Computed values

formula  space group  functional  result
GaTa4Se8  F-43m  r2SCAN  Drude plasma frequency 1.28 eV; root-mean-square Fermi velocity 1.52 ×10⁵ m/s; interconnect figure of merit ρλ 48.2 ×10⁻¹⁶ Ω m²
IrVTe4  Cm  r2SCAN+rVV10  Drude plasma frequency 1.87 eV; root-mean-square Fermi velocity 2.63 ×10⁵ m/s; interconnect figure of merit ρλ 40.0 ×10⁻¹⁶ Ω m²; lowest Drude plasma frequency 1.10 eV; plasma frequency along the direction where it is highest 2.59 eV; ρ × λ (best axis) 21.3 ×10⁻¹⁶ Ω m²
Mn2Ni3Rh3  #47  r2SCAN  Drude plasma frequency 3.66 eV; root-mean-square Fermi velocity 2.72 ×10⁵ m/s; interconnect figure of merit ρλ 11.4 ×10⁻¹⁶ Ω m²; lowest Drude plasma frequency 1.79 eV; plasma frequency along the direction where it is highest 4.40 eV; ρ × λ (best axis) 7.98 ×10⁻¹⁶ Ω m²
Y6Ni2Sb  #71  r2SCAN  Drude plasma frequency 1.47 eV; root-mean-square Fermi velocity 1.58 ×10⁵ m/s; interconnect figure of merit ρλ 39.5 ×10⁻¹⁶ Ω m²; lowest Drude plasma frequency 1.42 eV; plasma frequency along the direction where it is highest 1.52 eV; ρ × λ (best axis) 36.9 ×10⁻¹⁶ Ω m²
Ni2RhPt  #123  r2SCAN  Drude plasma frequency 6.73 eV; root-mean-square Fermi velocity 4.50 ×10⁵ m/s; interconnect figure of merit ρλ 5.86 ×10⁻¹⁶ Ω m²; lowest Drude plasma frequency 5.92 eV; plasma frequency along the direction where it is highest 7.10 eV; ρ × λ (best axis) 5.15 ×10⁻¹⁶ Ω m²
Ca2CuAl3  P63/mmc  r2SCAN  Drude plasma frequency 3.56 eV; root-mean-square Fermi velocity 5.34 ×10⁵ m/s; interconnect figure of merit ρλ 22.1 ×10⁻¹⁶ Ω m²; lowest Drude plasma frequency 2.97 eV; plasma frequency along the direction where it is highest 3.81 eV; ρ × λ (best axis) 20.5 ×10⁻¹⁶ Ω m²
MgIrSi  #62  r2SCAN  Drude plasma frequency 4.19 eV; root-mean-square Fermi velocity 5.43 ×10⁵ m/s; interconnect figure of merit ρλ 16.2 ×10⁻¹⁶ Ω m²; lowest Drude plasma frequency 3.42 eV; plasma frequency along the direction where it is highest 5.36 eV; ρ × λ (best axis) 10.5 ×10⁻¹⁶ Ω m²
CaNiAsN  #129  r2SCAN  Drude plasma frequency 3.01 eV; root-mean-square Fermi velocity 4.42 ×10⁵ m/s; interconnect figure of merit ρλ 25.9 ×10⁻¹⁶ Ω m²; lowest Drude plasma frequency 0.63 eV; plasma frequency along the direction where it is highest 3.66 eV; ρ × λ (best axis) 17.6 ×10⁻¹⁶ Ω m²
Ag4Bi3GeTe8  R-3m  r2SCAN+rVV10  Drude plasma frequency 2.56 eV; root-mean-square Fermi velocity 5.53 ×10⁵ m/s; interconnect figure of merit ρλ 42.9 ×10⁻¹⁶ Ω m²; lowest Drude plasma frequency 2.46 eV; plasma frequency along the direction where it is highest 2.61 eV; ρ × λ (best axis) 41.4 ×10⁻¹⁶ Ω m²
Sb3Se2  #166  r2SCAN+rVV10  Drude plasma frequency 4.13 eV; root-mean-square Fermi velocity 5.53 ×10⁵ m/s; interconnect figure of merit ρλ 17.1 ×10⁻¹⁶ Ω m²; lowest Drude plasma frequency 4.12 eV; plasma frequency along the direction where it is highest 4.14 eV; ρ × λ (best axis) 16.7 ×10⁻¹⁶ Ω m²
Nd2Ni2In  #127  r2SCAN  Drude plasma frequency 3.63 eV; root-mean-square Fermi velocity 4.16 ×10⁵ m/s; interconnect figure of merit ρλ 16.4 ×10⁻¹⁶ Ω m²; lowest Drude plasma frequency 3.31 eV; plasma frequency along the direction where it is highest 4.20 eV; ρ × λ (best axis) 13.3 ×10⁻¹⁶ Ω m²
Ba4PdAg3  #25  r2SCAN  Drude plasma frequency 3.08 eV; root-mean-square Fermi velocity 4.28 ×10⁵ m/s; interconnect figure of merit ρλ 23.7 ×10⁻¹⁶ Ω m²; lowest Drude plasma frequency 2.14 eV; plasma frequency along the direction where it is highest 3.59 eV; ρ × λ (best axis) 18.3 ×10⁻¹⁶ Ω m²
Ba6Rh2As  #12  r2SCAN+rVV10  Drude plasma frequency 1.43 eV; root-mean-square Fermi velocity 2.49 ×10⁵ m/s; interconnect figure of merit ρλ 63.5 ×10⁻¹⁶ Ω m²; lowest Drude plasma frequency 0.96 eV; plasma frequency along the direction where it is highest 1.64 eV; ρ × λ (best axis) 48.5 ×10⁻¹⁶ Ω m²
MgNi2RhN  #123  r2SCAN  Drude plasma frequency 4.23 eV; root-mean-square Fermi velocity 3.23 ×10⁵ m/s; interconnect figure of merit ρλ 9.39 ×10⁻¹⁶ Ω m²; lowest Drude plasma frequency 3.98 eV; plasma frequency along the direction where it is highest 4.69 eV; ρ × λ (best axis) 7.65 ×10⁻¹⁶ Ω m²
ordered Y2Ga0.5Al0.5  #15  r2SCAN  Drude plasma frequency 2.17 eV; root-mean-square Fermi velocity 2.46 ×10⁵ m/s; interconnect figure of merit ρλ 29.0 ×10⁻¹⁶ Ω m²; lowest Drude plasma frequency 1.62 eV; plasma frequency along the direction where it is highest 2.96 eV; ρ × λ (best axis) 18.2 ×10⁻¹⁶ Ω m²
ScTi2Nb  #123  r2SCAN  Drude plasma frequency 3.20 eV; root-mean-square Fermi velocity 2.23 ×10⁵ m/s; interconnect figure of merit ρλ 11.6 ×10⁻¹⁶ Ω m²; lowest Drude plasma frequency 2.98 eV; plasma frequency along the direction where it is highest 3.30 eV; ρ × λ (best axis) 10.5 ×10⁻¹⁶ Ω m²